{"formula": "SnBr2I2", "sg": "C2/c", "case": "at 0.5 GPa", "xc": "rev-vdW-DF2", "remark": "doubtful", "harmonic average of the effective mass of holes over crystal directions [m_e]": 1.587}
{"formula": "B2S4Sr", "sg": "I4/m", "xc": "DFT-r2SCAN", "harmonic average of the effective mass of holes over crystal directions [m_e]": 0.952, "polycrystalline shear modulus in the Voigt-Reuss-Hill approximation [GPa]": 14.19, "Hill-averaged Young's modulus [GPa]": 37.39, "total-energy difference E − E_R-3 [meV per atom]": 52.37, "Hill-averaged Poisson ratio": 0.318}
{"formula": "SeZn", "sg": "P42/mnm", "case": "biaxially strained by -0.75% in the (100) plane", "xc": "DFT (LDA)", "harmonic average of the effective mass of holes over crystal directions [m_e]": 0.300, "experiment": "unstrained SeZn (F-43m): hole mass = 0.6 m_e (density-of-states)"}
{"formula": "Br3Cd3Sb", "sg": "Pm", "xc": "DFT-r2SCAN", "harmonic average of the effective mass of holes over crystal directions [m_e]": 0.248}
{"formula": "GaIn3SSe3", "sg": "Cm", "xc": "v2-sregTM", "harmonic average of the effective mass of holes over crystal directions [m_e]": 0.314}
{"formula": "AlInIr2Mg2Ti2", "sg": "P-4m2", "case": "biaxially strained by +0.5% in the (001) plane", "xc": "MVS", "harmonic average of the effective mass of holes over crystal directions [m_e]": 0.688, "median ħω of optical transitions [eV]": 2.794}
{"formula": "BaPdO3", "sg": "P63mc", "xc": "TASK", "remark": "doubtful", "harmonic average of the effective mass of holes over crystal directions [m_e]": 3.397}
{"formula": "I4RbTl3", "sg": "Cmmm", "xc": "DFT-PBEsol", "remark": "doubtful", "harmonic average of the effective mass of holes over crystal directions [m_e]": 0.352}
{"formula": "CO2", "sg": "Pbcn", "xc": "r2SCAN+D3(BJ)-ATM", "harmonic average of the effective mass of holes over crystal directions [m_e]": 3.185}
{"formula": "Be2Hg2MgTe5", "sg": "R3m", "case": "P = 1 GPa", "xc": "DFT-r2SCAN", "harmonic average of the effective mass of holes over crystal directions [m_e]": 0.297}
{"formula": "K6Fe2O5", "sg": "Cm", "xc": "DFT-PBEsol", "remark": "doubtful", "harmonic average of the effective mass of holes over crystal directions [m_e]": 7.509}
{"formula": "orthorhombic-I O2Zr", "sg": "Pbca", "case": "biaxially strained by -1.6% in the (001) plane", "xc": "DFT-r2SCAN", "remark": "doubtful", "harmonic average of the effective mass of holes over crystal directions [m_e]": 2.179, "energy difference ΔE with respect to the unstrained lattice [meV per atom]": 7.419}
{"formula": "Ag2BeGeO4", "sg": "I-4", "xc": "DFT (LDA)", "harmonic average of the effective mass of holes over crystal directions [m_e]": 2.661}
{"formula": "C6H12N3OP", "sg": "R3m", "xc": "PBEsol+D3(BJ)", "harmonic average of the effective mass of holes over crystal directions [m_e]": 1.903}
{"formula": "C16H16N2O4", "sg": "P-1", "xc": "HSE06+D3(BJ)", "remark": "doubtful", "harmonic average of the effective mass of holes over crystal directions [m_e]": 2.689}
{"formula": "LiNbO3-type GeO3Zn", "sg": "R3c", "case": "P = 1.5 GPa", "xc": "DFT-PBEsol", "harmonic average of the effective mass of holes over crystal directions [m_e]": 2.453}